Calculations on AsInLiPZn (#25) with r2SCAN, without spin-orbit coupling yield a me* of 0.09 m_e.
With r2SCAN+rVV10, we obtain for the (010) face of scandium disilicate (#14) an E_vac − E_VBM of 7.65 eV.